Computed values

molybdenum iron aluminum nitride MoFe<sub>2</sub>AlN (P4/mmm) by r²SCAN => lowest optical phonon at the zone centre (negative if imaginary) 130.8 cm⁻¹